Calculated properties

r2SCAN+rVV10//rev-vdW-DF2 predicts that Ru(10-15) with adsorbed CH<sub>3</sub>C(O)NCH (remark: the same calculation in rev-vdW-DF2 missed its lab check) has a formation energy (against CH4(g), NH3(g), H2O(g) and H2(g)) of 2.72 eV.